* Mg$_4$NCl$_5$ [C2/m]: r2SCAN+rVV10 energy of formation -1.9 eV/atom
* Ba$_6$AuP$_3$ [P2$_1$/m]: r2SCAN+rVV10 energy of formation -1.0 eV/atom
* Sc$_3$ZrP$_3$ [P2$_1$3]: r²SCAN energy of formation -1.4 eV/atom
* TeCl [C2/m]: r2SCAN+rVV10 energy of formation -0.5 eV/atom
* Rh$_5$PdZn$_6$ [Cmmm]: r²SCAN energy of formation -0.5 eV/atom
* NaNpTaO6 [P-31c]: r²SCAN energy of formation -2.9 eV/atom
* AgAs$_3$O$_8$ [C2/m]: r²SCAN energy of formation -1.1 eV/atom
* Hf$_2$NbFe [P4/mmm]: r²SCAN energy of formation 0.0 eV/atom
* La$_4$Ti$_3$O$_{12}$ [P$\bar{1}$]: r²SCAN energy of formation -3.6 eV/atom
* LaMgPd$_2$Si$_2$ [P$\bar{3}$m1]: r²SCAN energy of formation -0.8 eV/atom
* KBa$_2$Cr$_2$F$_{11}$ [I4/mmm]: r2SCAN+U energy of formation -3.5 eV/atom
* Sr$_2$MgAu$_4$Ga$_3$ [P$\bar{4}$m2]: r²SCAN energy of formation -0.7 eV/atom
* AgPdSe4Sn [No. 74]: r²SCAN energy of formation -0.3 eV/atom
* Ru$_3$Rh$_{13}$ [Amm2]: r²SCAN energy of formation 0.0 eV/atom
* Rh$_{12}$Ir$_3$Cu [P4/mmm]: r²SCAN energy of formation 0.0 eV/atom
* Cs$_2$CrPu$_2$S$_6$ [C2/m]: r2SCAN+rVV10 energy of formation -1.6 eV/atom